Formula, Space group, Case, Method, Remark, Result
Zr2V3W, R-3m, "Zr(V)× defect, cell size N_atoms = 24", r²SCAN, -, DOS within ~0.4 eV of EF 1.301 states/eV per atom
LiFeSn2O6, C2/c, -, PBEsol, not the ground state, frequency of the lowest Γ-point optical mode (negative values denote imaginary frequencies) 87.69 cm^-1
2H-silicon carbide, -, "H(Si) defect, 1-in-24 replacement", MGGAC, doubtful, median ħω of optical transitions 8.306 eV
Cd2ZnS2Te, Cm, "(010) slab, 4.1 Å thick layer", HISS+SOC, -, computed E_gap 3.50 eV
HfVS2Se2, C2/m, "sheet, 1 layer", r²SCAN+SOC, -, work function Φ 6.03 eV
Be17Zr2, R-3m, "Na substituting for Zr, 1 in 4", HSE06, doubtful: it includes the strain energy of another functional's geometry, ΔE_sub 4.27 eV
Pd5Au2Zn2, C2/m, -, optPBE-vdW, -, DOS within ~0.4 eV of EF 0.510 states/eV per atom
Mg2Ga3AlO8, C2/m, "Li(i)× defect, relative to the pure elements, supercell of 28 atoms", r²SCAN, -, formation energy 2.71 eV